Simulation summary

FeCoAlSi (space group F-43m) by r2SCAN => Re εr at 633 nm wavelength 5.9, imaginary dielectric function ε2(633 nm) 19
B4FeNb (space group No. 191) by r2SCAN => Re εr at 633 nm wavelength 4.1, imaginary dielectric function ε2(633 nm) 29
Ba2Ga2Zn15 (space group No. 166) by r2SCAN => Re εr at 633 nm wavelength -19, imaginary dielectric function ε2(633 nm) 40
MgCuAgAu (space group P4/nmm) by r2SCAN => Re εr at 633 nm wavelength -16, imaginary dielectric function ε2(633 nm) 4.6